Simulation summary

rutile SnO2 (P42/mnm), In on Sn's site next to In on Sn's site, in its lowest form at each charge by HSEsol (remark: the supercell may bias an open shell's anisotropy; not checked against measurements) => lowest principal value of the force dipole tensor at defect charge q = -1, Fermi level at the top of the valence band (positive when it dilates the crystal) 8.0 eV, median eigenvalue of Pij for q = -1 and EF = Ev (positive = lattice expansion) 14.8 eV, highest elastic dipole principal value for the defect with charge -1, Fermi level at the top of the valence band (expansion positive) 17.0 eV
Pd (Fm-3m), point defect He_i, another low site, He next to 3 Pd, 1.42 Å from the nearest ideal Pd site by PBEsol on rescaled r2SCAN geometries (remark: not checked against measurements; run without spin, though r2SCAN would give the crystal moments) => energy relative to the most stable r2SCAN site (He with 6 Pd neighbors) excluding zero-point energy 0.12 eV
Si2N2O (Cmc2_1), N_O–B_Si center, charge +1, spin 1/2, about C1 symmetry, nucleus: N with 1 N at 1.53 Å and 1 Si at 1.75 Å, part of the defect and with the most spin by HSE06 hybrid DFT => atomic p spin population ρp (PAW sphere) 0.560 electrons
anatase-phase TiO2 with vanadium substituting for 4 of the titanium atoms and 1 titanium vacancy in 12 formula units, lowest arrangement found, stress-free, space group P1, the ideal anatase cell's axes a ≤ b by DFT-LDA (remark: not checked against measurements; includes local shifts around the defects) => average polar displacement of Ti along a 0.010 angstrom, polar displacement parallel to b averaged over titanium sites 0.009 angstrom, c component of the average Ti polar displacement 0.010 angstrom
MgZn3Se4 (P-43m), point defect Cu_Zn, an ordered alloy by HSE06 hybrid DFT (remark: this method missed its lab check) => most positive stable charge state 0.00 e, lowest thermodynamically stable charge state -1 e
PF3-precovered Ru(0001) (2.9 PF3 per nm²) with adsorbed O3, 1.02 nm² cell by rev-vdW-DF2 (remark: an adsorbed state may be short-lived; only a state on top of the layer, and a chemisorbed one may have been missed; it may split as it lands) => net adsorbate charge (Bader partitioning of the electron density) -0.11 e, adsorption-induced work function shift Δφ 0.42 eV, largest harmonic frequency of the adsorbed species 1122 cm^-1
fluorinated (-111) facet of m-HfO2 carrying 18.3 F per square nanometre, etch step HCl(g) → Cl (on 1 Hf) + H (on 1 O), with the surface's Hf-F and Hf-F formed, and O-Hf and Hf-F parted (HCl splitting its H-Cl bond, starting over Hf and O), 1.31 nm² cell by r2SCAN+rVV10 (remark: not checked against measurements; a higher saddle may lie on the way; the saddle covers only a later part of the step; the surface is metastable, as it has a lower form) => forward activation barrier starting from the adsorbed reactant 1.01 eV, energy of the transition state relative to the isolated reactants 0.61 eV, overall activation barrier (maximum energy increase from any state to a subsequent one) 1.01 eV
amorphous In-Ga-Zn-O (In:Ga:Zn = 2:3:1), Ga atom (bonded to 5 O; 3.50 Å from the defect) at interstitial H (charge -1; as H on metal; nearest metals Ga at 1.6 Å, In at 1.9 Å, Ga at 2.9 Å, In at 3.3 Å and Ga at 3.4 Å) by LAK on r2SCAN geometries (remark: such values missed their lab check; a learned potential made the glass; usually not the lowest form at this charge; includes a lasting rearrangement of the glass) => C_Q(⁷¹Ga) -30.7 MHz
gaseous Zn(SiH3)2, name: bis(silyl)zinc by G0W0@ωB97X-D3(BJ)//ωB97X-D3(BJ) (remark: not checked against measurements) => binding energy of occupied level 8 counted down from the HOMO, degenerate levels counted once 18.0 eV
α-cristobalite SiO2(101) with 4.9 single silanols per nm², band of the bend of OH bonded to Si (one mode per cell) at the reacting site after the step Hf-O-H* + Hf(NMe2)4 → Hf-O-Hf(NMe2)3* + HNMe2 (earlier: HfCl4 binds at O-H and loses Cl as HCl, then H2O replaces the grafted group's Cl with OH, releasing HCl (three times)), 1.6 nm² cell by rev-vdW-DF2 (remark: such values missed their lab check in r2SCAN+rVV10; the product may have lower forms) => ν̃_harm 1323 cm^-1
hydroxylated α-Al2O3(0001), with 15.3 bridging OH per nm², adsorbed product of the step O-AlMeCl* + O3 → O-AlCl(OOOMe)* (earlier: AlMe2Cl monomer binds at O-H and loses Me as CH4), coverage 0.73 per nm² by r2SCAN on r2SCAN+rVV10 geometries (remark: the product may have lower forms) => change in the vacuum energy level from the adsorbate-free to the adsorbate-covered surface 0.86 eV
boron in-diffusion at the ferromagnetic nickel(111) surface, 2.1 B atoms/nm², from its most stable site up to 2.15 Å deep to that 2.15 to 4.3 Å deep by RPBE + harmonic transition-state theory on rescaled rev-vdW-DF2 geometries and vibrations (remark: not checked against measurements) => log₁₀[k(200 °C)/s⁻¹] -4.5, log₁₀[k(300 °C)/s⁻¹] -1.4, log₁₀[k(400 °C)/s⁻¹] 0.8
(O2)_i in a-GaZnO (Ga:Zn = 1:1), mean over sites beside voids by HISS (remark: a learned potential made the glass; not checked against measurements, and a related check on crystals missed) => (2-/0) CTL below the CBM 1.36 eV, (-/0) CTL below the CBM 1.40 eV, (2-/-) CTL below the CBM 1.33 eV
a 2-atom Zn cluster on bare NiAl(110), unreacted with the surface by RPBE (remark: the same calculation in r2SCAN+rVV10 missed its lab check) => energy of the heaped or upright form relative to the flat-lying form 0.37 eV
amorphous In-Ga-Zn-O (In:Ga:Zn = 1:3:6), metal with a share of the trapped electrons at interstitial H (charge -1; with two electrons trapped on metals) by LAK ΔSCF on r2SCAN geometries (remark: not checked against measurements; a learned potential made the glass; some sites may ionize in a larger cell; some sites include a lasting rearrangement of the glass; most sites are probably less stable than at charge +1) => Ga 2p XPS BE shift variability between sites where the probed atom is Ga (1 SD, n = 11) 0.21 eV
amorphous Zr2Al2O7 with one added W atom, charge +6, Fermi level at mid-gap, mean over cells' lowest sites by r2SCAN meta-GGA (remark: not checked against measurements; a learned potential made the glass) => insertion energy relative to bulk W 2.12 eV, E_sol (ref. free W atom) -5.81 eV
hydroxylated (010) face of beta-Ga2O3 bearing 5.8 terminal and 5.8 bridging OH groups per square nanometer, C atom (in C9H21O3Ti; bonded to H, O and 2 C; C-O 1.41 Å, C-C 1.52 Å) of the adsorbed product of the step O-H* + Ti(OiPr)4 → O-Ti(OiPr)3* + iPrOH, coverage 0.73 per nm² by HSE06 ΔSCF on r2SCAN+rVV10 geometries (remark: its lab check passed, but had no case like this; the product may have lower forms) => C 1s binding energy (referenced to the vacuum level of the adsorbate-free surface, calibrated to one measured line) 292.07 eV
monolayer PtS2 on a polar monolayer of α-In2Se3-type Ga2Te3, 2×2 on √3×√3 cells, rotated by 30°, the polar layer strained to fit, the polar layer's dipole towards PtS2, which lies on its fourfold side by r2SCAN+rVV10 (remark: not checked against measurements; rough, as the gap is nearly or fully closed) => conduction band offset ΔEc (PtS2 minus polar layer) -0.352 eV, ECB of PtS2 on the vacuum scale (zero in the vacuum beneath the polar layer) -5.279 eV
4H-SiC, F_i–Be_Si center, in its lowest form at each charge by r2SCAN meta-GGA (remark: not checked against measurements) => (-/0) CTL above the VBM 0.77 eV, shift per unit pressure of the (0/-1) defect level measured from the valence band edge, ET − EV -5 meV/GPa, rate of change with pressure of EC − ET for the (0/-1) level 7 meV/GPa
surface reaction of adsorbed Si3H8 with adsorbed Br, giving adsorbed SiH3SiH2SiH2 and HBr, on the mixed Sc/Si-terminated (010) face of ScSi with axes ordered c < a < b by r2SCAN+rVV10//rev-vdW-DF2 (remark: not checked against measurements; an adsorbate has partly split) => ΔE_rxn (species adsorbed separately) 2.53 eV
alpha-quartz GeO2, point defect N_O, net spin 2 μB at charge +1 and 1 μB at charge 0 by HISS (remark: the same atoms are lower as another defect; such barriers missed their lab check, and real ones can be far lower) => Marcus barrier for electron capture in charge state +1 1.41 eV, hole capture barrier Eb (classical, CCD, initial charge state q = 0) 0.07 eV, hole capture barrier from Marcus theory (initial charge state 0) 0.03 eV
α-GeSe (Pnma), Sn on Se's site by HSE06 hybrid DFT (remark: a further charge may be stable; a charge may not be stable) => most positive stable charge state 4 e
N diffusion along the Σ5 (210)[001] symmetric tilt grain boundary in fcc Au by r2SCAN meta-GGA (remark: this method missed its lab check) => substitutional nitrogen energy relative to the most stable nitrogen state there 0.08 eV, energy of interstitial N above the most favourable N configuration there 0.00 eV
β-Si3N4 (0001) surface without adsorbates, N atom (in C10H29N5Ta; bonded to 2 C and Ta, and to Si of the surface; N-C 1.48 to 1.49 Å, N-Ta 2.58 Å, N-surface Si 1.80 Å) of reacted Ta(NMe2)5 (split into C8H23N4Ta (on N and Si), H (on N) and C2H6N (on Si)), coverage 0.67 per nm² by PBEsol ΔSCF on r2SCAN+rVV10 geometries (remark: its lab check passed, but had no case like this; the surface is metastable, as it has a lower form; other products may be lower) => N 1s binding energy (referenced to the vacuum level of the adsorbate-free surface, calibrated to one measured line) 405.00 eV, N 1s binding energy shift relative to the substrate peak 2.19 eV
the reaction CH3OH* → CH3* + OH* on Mo(321) precovered with 9.0 CO per nm², 1.11 nm² cell by rev-vdW-DF2 (remark: the layer has a lower arrangement that the search missed; the search may have missed a lower arrangement of the layer; the barrier may be too low, as DFT didn't follow the whole path) => breaking C-O bond distance at the TS 2.18 angstrom, ν_imag of the transition state (magnitude, slab frozen) 371 cm^-1, net charge on the adsorbate at the saddle point (Bader partitioning) -0.21 e, ZPE correction to Ea,fwd -0.15 eV
amorphous InGaO_x (In/Ga = 1/1), Ga atom (with a share of the trapped electrons; neighbours O at 1.91, 1.93 and 1.94 Å; nearest metal Ga at 2.45 Å; 1.86 Å from the defect) at an O vacancy (charge 0; the missing O was bonded to 3 Ga; nearest metals Ga at 1.4 Å, Ga at 1.9 Å, Ga at 2.3 Å, In at 3.4 Å and Ga at 3.7 Å) by r2SCAN meta-GGA (remark: a learned potential made the glass) => increase in s-electron count within the atomic sphere relative to the same atom without the defect 0.13
YSi (Cmcm), randomly distributed substitutional Y on Si sites, 6.2 per 100 lattice sites, or 12% of the Si sites by DFT (PBEsol) => g(EF), electronic density of states per atom at the Fermi level 0.68 states/(eV atom)
chlorine-on-oxygen substitutional defect in amorphous indium-gallium-zinc oxide (In:Ga:Zn molar ratio of 1:1:2), at an O site originally bonded to In at 2.04 Å, Zn at 2.07 Å, Zn at 2.10 Å, In at 2.17 Å, Fermi level at the conduction band minimum, against ½Cl2 and ½O2 by HISS (remark: a learned potential made the glass; not checked against measurements; one site in one model; includes a lasting rearrangement of the glass) => defect formation energy, q = +1 0.87 eV
monoclinic ZrO2, point defect N_O, on the O site with 3 Zr neighbours at a mean 2.09 Å, net spin 1 μB at charge +4 and 0 μB at charge +3, in a metastable form at charge +3 by HSE06 hybrid DFT (remark: it has rearranged away from the named sites; one charge is never the lowest (negative U); such energies were too low in their lab check) => vertical emission energy for radiative electron capture at charge state +4 1.67 eV, E_opt (vertical), electron photoionization to the conduction band from charge +3 5.19 eV
reaction Cu(acac)2* → Cu(CH3C(O)CHC(CH2)O)(acac)* + H* on Al/Cu-terminated η2-CuAl(001) (axes b < c < a), acac: acetylacetonate by rev-vdW-DF2 (remark: it probably has a faster way to split) => breaking C-H bond distance at the TS 1.64 angstrom, ν_imag of the transition state (magnitude, slab frozen) 708 cm^-1, net charge on the adsorbate at the saddle point (Bader partitioning) -2.60 e, ZPE correction to Ea,fwd -0.14 eV
zinc-blende GaAs (F-43m), point defect W_i, charge +2, spin 1, about C3v symmetry, nucleus: Ga with 4 As at 2.38 to 2.53 Å and 1 W at 2.69 Å, 2.69 Å from the atom with the most spin, mean of 3 alike by HSE06 hybrid DFT (remark: the isotropic part lacks core polarization) => Fermi contact term for ⁶⁹Ga -59.1 MHz, ⁶⁹Ga anisotropic hyperfine parameter b (A∥ = a + 2b) -1.29 MHz
amorphous InZnO_x (In/Zn = 2/1), Zn atom (bonded to 4 O at 1.89 to 2.10 Å), defect-free, quenched sample 6 by r2SCAN with semicore states (remark: such values missed their lab check; a learned potential made the glass) => C_Q (e²qQ/h) of ⁶⁷Zn -27.3 MHz